Computed values

At the r2SCAN level, wurtzite-derived MoZn<sub>3</sub>N<sub>4</sub> shows an aa component of the lattice thermal conductivity tensor at 300 K (BTE with r2SCAN force constants) of 30.37 W/m·K, a lattice thermal conductivity along the b axis at 300 K (BTE, r2SCAN) of 28.99 W/m·K, a lattice thermal conductivity along the c axis at 300 K (BTE, r2SCAN) of 35.11 W/m·K, a phonon mean free path at 50% cumulative lattice thermal conductivity at 300 K (BTE, r2SCAN) of 221.2 nm, a directionally averaged lattice thermal conductivity κ<sub>l</sub> at 300 K for a monoisotopic composition (Peierls–Boltzmann equation, r2SCAN) of 33.86 W/m·K and a relative weight of four-phonon processes in the scattering of heat-conducting phonons at 300 K (r2SCAN Boltzmann transport) of 6.6 %.